First-principles data

Q: What does RPBE on r2SCAN geometries give for the recoil ejection of Cl from the surface of initially clean Mo(100) surface with Cl at a coverage of 2.5 × 10¹⁴ cm⁻² (outward normal impulse on an outermost chlorine atom bound to the surface via 2 molybdenum neighbors, 0.79 nm² simulation cell at 0 K) (remark: the same calculation in r2SCAN missed its lab check on differences between elements' cohesive energies)?
A: The energy to remove a neutral Cl atom to infinity without relaxation is 4.24 eV.